[rev-vdW-DF2] NbSiCSn (P3m1): density = 6.268 g/cm³, mean distance to the nearest neighbour = 2.273 Å, lattice constant a = 3.152 Å, lattice constant c = 23.24 Å, mean distance from the Nb site to its first shell of neighbours = 3.012 Å
[DFT (r2SCAN)] thorium disilicide (Fm-3m, no. 225): density = 6.050 g/cm³, mean distance to the nearest neighbour = 2.951 Å, lattice constant a = 6.814 Å, shortest distance from Th to another atom = 2.951 Å; vs experimental value: ThSi2 (α, tetragonal, I41/amd): density = 7.79 g/cm³ (theoretical (X-ray) density)
[DFT (r2SCAN)] wolfram: density = 19.12 g/cm³, mean distance to the nearest neighbour = 2.748 Å, lattice constant a = 3.173 Å, mean distance from the W site to its 8 nearest neighbours = 2.748 Å; vs experimental value: density = 19.3 g/cm³ (cubic), a = 3.165 Å (bcc, hydrogen annealed at 1400 C)
[DFT (PBE)] B2 CoFe (Pm-3m), -3% uniaxial strain along [110]: density = 8.403 g/cm³, mean distance to the nearest neighbour = 2.431 Å, shortest distance from Fe to its first shell of neighbours = 2.431 Å, longest distance from Fe to its first shell of neighbours = 2.474 Å, mean transverse strain = 0.964 %; vs experimental value: unstrained CoFe (wairauite, Pm-3m): density = 8.2 g/cm³